## RbK2TlF6 in P21/c
r2SCAN results
cell volume per atom: 19.3 Å3/atom

## Bi2Ge2O7 in C2/m, No. 12
r2SCAN results
cell volume per atom: 14.8 Å3/atom

## HfZrBiAs in P-6m2, No. 187
r2SCAN results
cell volume per atom: 22.8 Å3/atom

## Fr2TlSbI6 in Fm-3m, No. 225
r²SCAN+rVV10 results
cell volume per atom: 48.1 Å3/atom

## Y5Pd2Te in I4/mcm, No. 140
r2SCAN results
cell volume per atom: 25.9 Å3/atom

## ordered Zr1.5Ti0.5Zn in Cmmm, No. 65
r2SCAN results
cell volume per atom: 19.2 Å3/atom

## Pd5Ag3 in Fmmm, No. 69
r2SCAN results
cell volume per atom: 15.7 Å3/atom

## CeNi2Sn in Pmma, No. 51
r2SCAN results
cell volume per atom: 18.9 Å3/atom

## CrSeCl in P3m1
r²SCAN+rVV10 results
cell volume per atom: 21.4 Å3/atom

## Hf3Fe2Rh in P4/mmm
r2SCAN results
cell volume per atom: 16.1 Å3/atom

## PbNiPuO6 in P-31c, No. 163
r²SCAN+U results
cell volume per atom: 13.2 Å3/atom

## Al2AmCmO6 in Imm2
r2SCAN results
cell volume per atom: 10.6 Å3/atom

## La4O3N2 in C2/m, No. 12
r2SCAN results
cell volume per atom: 19.4 Å3/atom

## MoNi in P21/m, No. 11
r2SCAN results
cell volume per atom: 12.9 Å3/atom

## Ta10W in C2/m, No. 12
r2SCAN results
cell volume per atom: 17.8 Å3/atom

## SrLaPd4 in F-43m, No. 216
r2SCAN results
cell volume per atom: 20.1 Å3/atom

## K3PrTm2Te6 in C2/m, No. 12
r²SCAN+rVV10 results
cell volume per atom: 35.2 Å3/atom

## RbNa2Tl3I6 in C2/m, No. 12
r²SCAN+rVV10 results
cell volume per atom: 40.1 Å3/atom

## CaLa2Sn9 in P4/mmm
r2SCAN results
cell volume per atom: 27.3 Å3/atom

## Zr2Fe5B4 in Fmmm, No. 69
r2SCAN results
cell volume per atom: 11.0 Å3/atom

## TlAgS3 in Pnma
r²SCAN+rVV10 results
cell volume per atom: 23.8 Å3/atom

## LiSnBr3 in Cmc21, No. 36
r²SCAN+rVV10 results
cell volume per atom: 31.2 Å3/atom

## TiWRe in Cmcm
r2SCAN results
cell volume per atom: 15.4 Å3/atom

## LaPdSn5 in P4/mmm
r2SCAN results
cell volume per atom: 25.7 Å3/atom